DFT-PBEsol gives Ni3Si (space group Pm-3m) a lowest q = 0 optical phonon frequency ν_opt (minus sign if imaginary) of 209.4 cm^-1.

DFT-PBEsol gives Hf5MoC4 (space group P-3m1) (at 6 GPa) a N(E) within ~0.2 eV of E_F of 0.378 states/eV per atom.

PET-OMat-S (machine-learned potential) predicts that TiZrGe2 (space group Pmmn) (3 GPa) has a V/N of 17.4 Å³/atom.

r2SCAN0 predicts that ScAlN2 (space group P4/mmm) (+2% biaxial strain in the (001) plane, other dimensions held) has a computed lowest direct band-gap energy E_dir of 2.974 eV.

GFN1-xTB (tight binding) gives rutile TiO2 an electron effective mass of 1.16 mₑ. Experiment gives TiO2 (anatase, I41/amd) an electron mass of 1 m_e (approximate).

DFT (LDA) predicts that AgLaSb2 (space group P4/nmm) (-1.2% (100) biaxial strain) (remark: doubtful) has a N(E) within ~0.2 eV of E_F of 0.256 states/eV per atom.

MACE-MPA-0 (machine-learned potential) gives LaRbGe2O6 (space group P4/mmm) a V/N of 11.8 Å³/atom.

SevenNet-0 (machine-learned potential) predicts that L12 FeNi3 (space group Pm-3m) has a lowest q = 0 optical phonon frequency ν_opt (minus sign if imaginary) of 193.1 cm^-1.

PET-MAD-S 1.6 (machine-learned potential) predicts that Mo2CSi (space group R-3m) has a heat of formation of -0.09 eV atom⁻¹.

Stillinger-Weber (force field) gives Hg7CdS6Te2 (space group P3m1) (remark: without LO-TO splitting) a highest Γ-point phonon frequency of 359 cm^-1.

DFT-r2SCAN gives MnSe (space group F-43m) (ferromagnetic) a net spin moment of 2.50 μB per atom.

DFT-PBE predicts that PtCu (space group P4/mmm) (3 GPa) has a Fermi velocity averaged over the Fermi surface of 4.160 10⁵ m/s.

PET-OMat-S (machine-learned potential) gives IrNiCu (space group P3m1) a B_0 of 212 GPa.

PW91 predicts that Ti3V2C2N3 (space group R3m) (+5.4% shear strain between [0001] and [1-100]) has a N(E) within ~0.2 eV of E_F of 0.430 states/eV per atom.

PW91 gives ZrCa3CAs2 (space group P-6m2) (remark: doubtful: it includes the strain energy of another functional's geometry) a heat of formation of -0.56 eV atom⁻¹.

DFT-PBE predicts that Hf5SiN8 (space group I-4) has a computed E_gap of 1.87 eV.

DFT (LDA) predicts that Sn3Sr2BaO6 (space group C2) (-2.4% (001) biaxial strain) has an energy relative to the unstrained structure of 6.132 meV atom⁻¹ and an average in-plane stress (σ_xx + σ_yy)/2 (tensile > 0) of -2.913 GPa.

LAK gives Mo6C5 (space group C2/m) (+1.6% biaxial strain in the (001) plane) a V/N of 11.9 Å³/atom.

DFT-PBE predicts that stannite SnZnAg2Te4 (uniaxial strain ε = -4.5% along [001]) has an energy relative to the unstrained structure of 5.053 meV atom⁻¹ and a σ (uniaxial, tension positive) of -1.000 GPa.

SCAN gives h-ScN a computed E_gap of 0.86 eV. In the lab, ScN (Fm-3m) shows a band gap of 0.9 eV.

PBE+D3(BJ) predicts that SnZnO2 (space group P4mm) has an a-axis lattice constant of 3.888 Å, a lattice constant c of 4.438 Å, a density ρ of 5.349 g/cm^3 and an average nearest-neighbour interatomic distance of 2.075 Å.

DFT (LDA) gives Sc2ZnGeO6 (space group P-6m2) (remark: doubtful: it includes the strain energy of another functional's geometry) a heat of formation of -2.90 eV atom⁻¹.

GFN1-xTB (tight binding) predicts that 33R-SiC (uniaxial strain ε = -1% along [1-100]) has a hole effective mass (harmonic mean over directions) of 1.057 mₑ. When unstrained SiC (α, P63mc) is measured, the hole mass is 1 m_e (weighted average).

DFT-PBE gives HfVN2 (space group P-6m2) (+2.4% biaxial strain in the (0001) plane) a N(E) within ~0.2 eV of E_F of 0.597 states/eV per atom, a Fermi velocity averaged over the Fermi surface of 2.935 10⁵ m/s, an energy relative to the unstrained structure of 19.82 meV atom⁻¹ and an average in-plane stress (σ_xx + σ_yy)/2 (tensile > 0) of 12.46 GPa.

DFT-PBE predicts that PbSiO4 (space group C2221) has a heat of formation of -1.67 eV atom⁻¹.

DFT-PBEsol predicts that ZnCdS2 (space group P3m1) (keeping the CdZnSe2 lattice) has a polycrystalline shear modulus in the Voigt-Reuss-Hill approximation of 23.29 GPa, a Hill-averaged Young's modulus of 56.93 GPa, an elastic stiffness constant C11 of 64.48 GPa, an elastic stiffness constant C12 of 20.64 GPa and an elastic stiffness constant C13 of 14.25 GPa.

DFT-PBEsol predicts that Ni4CoSi10 (space group R-3m) (uniaxial strain ε = +1% along [0001]) has a mean transverse normal strain of -0.241 %.

PET-OMAD-S (machine-learned potential) gives IrAl5Cu (space group P-6m2) a V/N of 14.9 Å³/atom.

MACE-MPA-0 (machine-learned potential) predicts that GaInCu2O4 (space group C2/m) has a V/N of 12.9 Å³/atom.

SevenNet-l3i5 (machine-learned potential) predicts that CuRhCo6Ta4 (space group Cm) (-2.4% (100) biaxial strain) has an energy relative to the unstrained structure of 13.80 meV atom⁻¹ and an average in-plane stress (σ_xx + σ_yy)/2 (tensile > 0) of -7.083 GPa.

vdW-DF-C09 gives Pd2TiZrSi4 (space group Pm) (+2% (100) biaxial strain) a N(E) within ~0.2 eV of E_F of 0.310 states/eV per atom.

GFN1-xTB (tight binding) gives Si3Ge2Sn (space group P3m1) (+2.25% [1-100] uniaxial strain, lateral dimensions fixed) an energy relative to the unstrained structure of 3.853 meV atom⁻¹ and a σ (uniaxial, tension positive) of 2.288 GPa.